First-principles data

Q: What does SOGGA give for tetragonal Zn3Zr2Nb in P4/mmm, no. 123?
A: The calculated Eg is 0.00 eV.

Q: What does SevenNet-l3i5 (machine-learned potential) give for tetragonal GaInZrY in P4mm, no. 99?
A: The compression modulus is 82 GPa.